When monoclinic HfSe6TiV (space group Cm) is calculated with vdW-DF-cx, the density of states within about 0.2 eV of the Fermi level is 0.544 states/eV per atom, the spin polarisation near the Fermi level is 76.30 % and the largest spin moment on one atom is 1.319 μB.
When the (100) surface of MnFe3PtNi3 (space group Imm2) (8.9 Å film) is calculated with DFT-HSE06, the density of states within about 0.2 eV of the Fermi level is 0.279 states/eV per atom, the spin polarisation near the Fermi level is -14.89 % and the largest spin moment on one atom is 4.389 μB.
When an orthorhombic ordered Zr0.6Ti0.4N(010) slab (space group Immm) (film 4.4 angstroms in thickness) is calculated with SOGGA (remark: doubtful), the density of states within about 0.2 eV of the Fermi level is 0.464 states/eV per atom.
We ran DFT-HSE06 on an orthorhombic Ag5Au6Ge(001) slab (space group Immm) (film 12.2 angstroms in thickness) (remark: doubtful: the k-mesh, or the interpolation on it, may be too coarse) and found that its density of states within about 0.2 eV of the Fermi level is 0.214 states/eV per atom.
We ran DFT-r2SCAN on a hexagonal GaN2PZr4(11-20) slab (space group P-6m2) (film 8.3 angstroms in thickness) and found that its density of states within about 0.2 eV of the Fermi level is 0.433 states/eV per atom.
When the (001) surface of ScTi5Co6 (space group Immm) (6.3 Å film) is calculated with DFT-PBEsol (remark: doubtful), the density of states within about 0.2 eV of the Fermi level is 0.820 states/eV per atom.
We ran DFT-HSE06 on a monoclinic S2Zr5(001) slab (space group C2/c) (film 15.9 angstroms in thickness) and found that its density of states within about 0.2 eV of the Fermi level is 0.567 states/eV per atom.
We ran DFT-PBEsol on hexagonal Hf2Si (space group P-62m) and found that its density of states within about 0.2 eV of the Fermi level is 0.442 states/eV per atom.
We ran DFT-r2SCAN on the (101) surface of Ca4SnP (space group P4/mmm) (16.4 Å film) and found that its density of states within about 0.2 eV of the Fermi level is 0.372 states/eV per atom.
When a (100) film of NbPt (about 9 Å thick, with Ti for the outermost Nb) is calculated with DFT-r2SCAN, the density of states within about 0.2 eV of the Fermi level is 1.222 states/eV per atom.
When a tetragonal FePdPtV(100) slab (space group I-4m2) (film 5.6 angstroms in thickness) is calculated with r2SCAN+rVV10 (remark: doubtful), the density of states within about 0.2 eV of the Fermi level is 0.934 states/eV per atom, the spin polarisation near the Fermi level is -17.22 % and the largest spin moment on one atom is 3.287 μB.
We ran DFT-HSE06 on a rhombohedral AgCo2Cu(11-20) slab (space group R3m) (film 3.9 angstroms in thickness) (remark: doubtful: the run may have ended in a false, metastable or unconverged electronic or spin state) and found that its density of states within about 0.2 eV of the Fermi level is 0.255 states/eV per atom, its spin polarisation near the Fermi level is -0.72 % and its largest spin moment on one atom is 2.219 μB.